Computed values

Formula, Symmetry, Functional, Remark, Result
Mn₁₁Sb₈, "Pmn2₁, orthorhombic", DFT (r2SCAN), the magnetic order is undecided, largest atomic moment 4.23 μB; magnetisation 0.38 T; size of the spin polarisation at Fermi level 7 %; lead of parallel spins over the best other order -18 meV per magnetic atom
(211)-oriented ordered ZnSn₀.₅Si₀.₅P₂ surface, "I4̄, tetragonal", DFT (r2SCAN), -, surface energy 0.9 J/m2
Ti₃SnO₈, "Cmmm, orthorhombic", DFT (r2SCAN), -, shear modulus 112 GPa; Young's modulus 290 GPa
(210)-oriented ZnBeO₂ surface, "Pna2₁, orthorhombic", DFT (r2SCAN), -, surface energy 1.3 J/m2
Cu₆MnWSe₈, "F4̄3m, cubic", hybrid DFT (HSE06), -, computed band gap 0.0 eV
Hf₇Sn₈OsF₄₈, "I4/mmm, tetragonal", r²SCAN0, -, formation energy -3.3 eV/atom
Cs₂MnCl₅, "P4/mmm, tetragonal", r²SCAN+U+rVV10, -, computed band gap 1.3 eV
Ca2AgO2Cl2, I4/mmm, r²SCAN+rVV10, -, net magnetic moment 0.0 μB/atom